Simulation summary

Al5PSb4 (I-4) (ε_biax = +2.4% in the (001) plane) was studied in r2SCAN (remark: without LO-TO splitting), where its highest Γ-point phonon frequency equals 376 1/cm.